Compound, Symmetry, Functional, −ε_1/ε_2 at 555 nm, Reflectance R at λ = 555 nm [%], "T_vis (daylight, 10 nm thick film) [%]", Reflectivity difference ΔR between polarisations at λ = 555 nm [points]
CaCdSn, P-62m, r2SCAN, 0.14, 61, 15, 7
BaGa, Pm-3m, r2SCAN, 0.85, 71, 24, 0